DFT results

With r2SCANh, we obtain for GaAlS3 in Cc, no. 9 a magnetic moment per atom of 0.00 μB/atom. With r2SCAN+U, we obtain for nickel metaborate in C2, no. 5 a magnetic moment per atom of 0.00 μB/atom. Calculations on KCdSb in P4/nmm with PBE yield an atomic volume of 33.0 Å3/atom. With r2SCAN+U, we obtain for MoTcO5 in P4/n, no. 85 a formation energy of -1.78 eV/atom. Calculations on GdRh3 in R-3m, no. 166 with r2SCAN yield an atomic volume of 17.3 Å3/atom. With RPBE against the same mixture, we obtain for CsAs3F10 in Cm (compare: mixture) a RPBE energy relative to the mixture of competing phases of 5 meV per atom. Calculations on CePdGe2 in Cmcm, no. 63 with r2SCAN yield a calculated density of 7.86 g/cm^3, an energy relative to the most stable decomposition products of -21 meV per atom, a cohesion energy of 4.78 eV/atom and a N(EF) of 0.50 per eV per atom. With PBE linear response, mean field, we obtain for B2 FeCo in Pm-3m (transition: Curie) a linear-response mean-field estimate of the Curie point of 2435 K. Calculations on KSrCl3 in R-3, no. 148 with r2SCAN+rVV10 yield a calculated density of 2.35 g/cm^3, an energy relative to the most stable decomposition products of 56 meV per atom and a cohesion energy of 3.99 eV/atom. With r2SCAN+rVV10, we obtain for TlAgTe in P63/mmc, no. 194 a bulk elastic modulus of 36 GPa. Calculations on ZnOs2O6 in P42/mnm with r2SCAN yield a largest site-resolved magnetic moment of 1.02 Bohr magnetons, a saturation magnetization of 0.00 T and a lowest energy among non-FM spin configurations, referenced to FM of -93 meV per magnetic atom. With r2SCAN, we obtain for NaMn3V4O12 in Im-3, no. 204 a formation energy of -2.44 eV/atom.